Calculated properties

At the r²SCAN level, the 21 O atoms (those within 4 Å of the defect) at an O vacancy with one H 3.9 Å away (charge +1; as H on metal; the missing O was bonded to 1 In and 3 Zn; the metals nearest to the vacant site are Zn at 2.0 Å, Zn at 2.1 Å, Zn at 2.4 Å, In at 2.5 Å and In at 3.0 Å) in amorphous oxide with a metal composition of In:Ga:Zn = 3:1:1 (remark: not checked against measurements; a learned potential made the glass; without the cell's charged background, about 0.2 eV higher per unit of positive charge) shows an average defect-induced change in the initial-state O 1s binding energy of the same atoms of 0.17 eV.

At the r²SCAN level, the 11 non-hydroxyl O atoms (those within 4 Å of the defect) at interstitial H (charge -1; as a hydroxyl; nearest metals In at 2.6 Å, Zn at 2.6 Å, Zn at 2.6 Å, In at 2.7 Å and In at 2.8 Å) in amorphous oxide with a metal composition of In:Ga:Zn = 2:1:2 (remark: not checked against measurements; a learned potential made the glass; it may ionize in a larger cell; metals trap two of the electrons, and in HSE06 such forms are almost never as stable as charge +1; without the cell's charged background, about 0.2 eV higher per unit of positive charge) shows an average defect-induced change in the initial-state O 1s binding energy of the same atoms of -0.12 eV.

At the r²SCAN level, the 96 O atoms in gallium zinc oxide (amorphous, 2 Ga per 1 Zn) (pristine, quenched model 8) (remark: not checked against measurements; a learned potential made the glass) shows an average initial-state O 1s binding energy shift of the 53 atoms bonded to 2 Ga and 1 Zn, relative to the average over all O atoms of 0.03 eV, an average initial-state O 1s binding energy shift of the 5 atoms bonded to 2 Ga and 2 Zn, relative to the average over all O atoms of 0.06 eV, a mean initial-state O 1s BE shift of the 23 atoms with 3 Ga nearest neighbors (vs. the overall O mean) of 0.14 eV and an average initial-state O 1s binding energy shift of the 11 atoms bonded to 1 Ga and 2 Zn, relative to the average over all O atoms of -0.37 eV.

According to r²SCAN, the 19 O atoms (those within 4 Å of the defect) at an O vacancy holding two H (charge 0; as two H on metals; the missing O was bonded to 1 In, 1 Ga and 2 Zn; nearest metals Zn at 1.9 Å, Zn at 2.0 Å, In at 2.2 Å, Ga at 2.3 Å and Ga at 3.6 Å) in amorphous oxide with a metal composition of In:Ga:Zn = 1:4:1 (remark: not checked against measurements; a learned potential made the glass; includes a lasting rearrangement of the glass) has an average defect-induced change in the initial-state O 1s binding energy of the same atoms of 0.03 eV.

At the r²SCAN level, the 12 O atoms (those within 4 Å of the defect) at an O vacancy (charge +2; the missing O was bonded to 2 In and 2 Zn; nearest metals Zn at 2.0 Å, In at 2.2 Å, Zn at 2.3 Å, In at 2.4 Å and In at 3.6 Å) in indium zinc oxide (amorphous, 2 In per 1 Zn) (remark: not checked against measurements; a learned potential made the glass; includes a lasting rearrangement of the glass; without the cell's charged background, about 0.2 eV higher per unit of positive charge) shows an average defect-induced change in the initial-state O 1s binding energy of the same atoms of 0.04 eV.

According to r²SCAN, the 11 O atoms (those within 4 Å of the defect) at an O vacancy holding one H (charge +1; as H on metal; the missing O was bonded to 1 Ga and 3 Zn; nearest metals Ga at 1.7 Å, Zn at 2.2 Å, Zn at 2.3 Å, Zn at 2.6 Å and Zn at 3.4 Å) in amorphous Ga-Zn oxide (Ga:Zn = 1:2) (remark: not checked against measurements; a learned potential made the glass; without the cell's charged background, about 0.2 eV higher per unit of positive charge) has an average defect-induced change in the initial-state O 1s binding energy of the same atoms of 0.22 eV.